Computed values

Calculations on hexagonal ordered Zr2In0.5Al0.5C [P-6m2, No. 187] with r²SCAN yield a ΔH_f of -0.79 eV/atom. Calculations on orthorhombic Mo3ThCs2O12 [Pnnm, No. 58] with r²SCAN yield a ΔH_f of -2.57 eV/atom. Calculations on tetragonal BiRbF6 [P4_2/mcm, No. 132] with r²SCAN yield a ΔH_f of -2.38 eV/atom. With r2SCAN+U, we obtain for tetragonal MnMg14CuO16 [P4/mmm, No. 123] a ΔH_f of -2.82 eV/atom. Calculations on orthorhombic Rh3Co2La2B4 [Fmmm, No. 69] with r²SCAN yield a ΔH_f of -0.61 eV/atom. With r²SCAN, we obtain for orthorhombic FeAsSe [Pmn2_1, No. 31] a ΔH_f of -0.23 eV/atom. With r²SCAN, we obtain for tetragonal Cu2Ni5Nb [I4/mmm, No. 139] a ΔH_f of -0.11 eV/atom. Calculations on monoclinic TlNdSe2O8 [C2/m, No. 12] with r²SCAN yield a ΔH_f of -1.45 eV/atom. Calculations on Ba2YTiO6 [Fm-3m] with r²SCAN yield a ΔH_f of -3.22 eV/atom. Calculations on monoclinic WVSr2O6 [C2/m, No. 12] with r2SCAN+U yield a ΔH_f of -2.85 eV/atom. Calculations on tetragonal Al2Rh4FeMn [P4/mmm, No. 123] with r²SCAN yield a ΔH_f of -0.82 eV/atom. Calculations on LiNb8O14 [Pbam] with r²SCAN yield a ΔH_f of -2.62 eV/atom. With r2SCAN+U, we obtain for Ruddlesden–Popper Fe2Tb2SrO7 a ΔH_f of -2.94 eV/atom. Calculations on triclinic Ca2Fe(PO4)2·4H2O [P-1, No. 2] with r2SCAN+U yield a ΔH_f of -2.04 eV/atom. Calculations on Mn3Sb(PO4)6 [R3] with r2SCAN+U yield a ΔH_f of -2.12 eV/atom. With r²SCAN, we obtain for tetragonal SnPdMg6 [P4/mmm, No. 123] a ΔH_f of -0.23 eV/atom.